First-principles data

r2SCAN+rVV10 predicts that ordered CsBr2.5Cl0.5 (space group P2_1/m) has a net magnetic moment μ of 0.00 μB per atom. r2SCAN+rVV10, averaged at 300 K predicts that CrSb2S4I (space group C2/m) has a direction-averaged hole mass of 1.12 m_0. HSE06 predicts that HgRaSTe (space group Cmc2_1) has a calculated Eg of 1.45 eV. GW (G₀W₀@r2SCAN) predicts that Na2SiO3 (space group Cmc21) has a calculated Eg of 7.50 eV.